Ge1 Mg2 Se4 [Fd-3m] by DFT-PBEsol -> formation energy -0.72 eV/atom
ordered Ba0.5Sr0.5 [P63/mmc] by MS-B86bl -> formation energy 0.01 eV/atom
Au1 In1 Ni2 [I-4m2] by DFT-PBEsol -> formation energy -0.07 eV/atom
B1 Hf4 N3 [Pm-3m] by OFR2 -> formation energy -1.73 eV/atom